Formula & Case & Theory & Remark & Result \\
\hline
Ge (Fd-3m) with Be on 1.56% of the Ge sites (6.8×10²⁰ cm⁻³) & periodic array of neutral dopants, at the undoped r2SCAN lattice, no spin-orbit coupling, conduction band edge taken at L & TASK on r2SCAN geometries & not checked against measurements; the band edge that is followed isn't the host's outermost in this method & computed E$_{g}$ (undoped host) 0.785 eV \\
gas-phase dissociation YCp2H → YCp2 + H & - & B2GP-PLYP-D3(BJ)//ωB97X-D3(BJ) & not checked against measurements & BDE at 0 K 3.13 eV \\